HSE06 on r²SCAN geometries run on F-43m InAs with [Hg_In] = 1.1×10²¹ cm⁻³ (6.25% of In sites), ordered neutral dopants, r2SCAN+rVV10 lattice parameters of the pristine host, spin-orbit coupling neglected (remark: not checked against measurements) finished: Fermi level depth below the valence band maximum (undoped host, rigid-band approximation, same hole concentration) = 0.295 eV, rigid-band density of states at the Fermi level of the undoped host at the same hole concentration = 6e+21 per eV per cm³
TASK on r²SCAN geometries run on InAlP2 (P-4m2) with Cd on 12.5% of the Al sites (1.4×10²¹ cm⁻³), ordered alloy, periodic array of neutral dopants, at the undoped r2SCAN lattice, no spin-orbit coupling (remark: not checked against measurements) finished: energy of the electron valley a fraction 0.21 from Γ toward Z, referenced to the CBM, undoped host = 0.108 eV, doping-induced change in the energy of the conduction valley at 0.21 of the way along Γ→Z relative to the CBM = -0.015 eV, energy of the conduction valley at R relative to the band edge in the undoped host = 0.102 eV, Δ energy of the R conduction valley above the CBM, doped vs. undoped = -0.043 eV